First-principles data

La₂Co₃CuAs₄ (space group #115) / DFT-r2SCAN / average Bader volume per La atom 20.3 Å3 / average Bader volume per Co atom 13.1 Å3 / average Bader volume per Cu atom 13.8 Å3 / average Bader volume per As atom 19.6 Å3
Rb₂UOCl₅ (space group #107) / r2SCAN+U / cell volume per atom 30 Å³/atom